First-principles data

According to hybrid DFT (HSE06), a (100)-oriented Pt₄Cu₅Ge surface [P1̄] (8.5 Å thick film) has a work function of 4.86 eV.
According to rMS-RPBEl, a (010)-oriented Ni₈ZnSi₂ surface [Immm] (9.3 Å thick film) has a work function of 4.75 eV.
According to DFT (PBEsol), a (110) thin film of V₂Mo (ca. 11 Å thick, outermost vanadium exchanged for silicon) has a work function of 4.26 eV.
According to DFT (r2SCAN), a (101̄0) thin film of Sc₂Co₃Al (approximately 9 Å thick, indexed in the ordered unit cell, with Ir on the outermost Co sites) (remark: doubtful) has a work function of 3.76 eV.
At the DFT (r2SCAN) level, a (311)-oriented L12 NbIr₃ surface (7.0 Å thick film) shows a work function of 4.66 eV.
According to DFT (PBEsol), a (100)-oriented SrCuGaN surface [P4/nmm] (3.7 Å thick film) has a work function of 2.47 eV.
At the MS1 level, a neutral Se antisite on the Sb site (SeSb) in a sheet of Bi₄Sb₂SeTe₈ (supercell size: 30 atoms) (remark: doubtful) shows a work function of 4.99 eV.
According to r²SCAN+SOC, a (101)-oriented SrRhGa surface [P4/nmm] (11.2 Å thick film) has a work function of 3.81 eV.